{"formula": "monoclinic Sn2CeNaBr8", "sg": "P2/m", "xc": "hybrid DFT (HSE06)", "calculated band-gap energy [eV]": 3.4}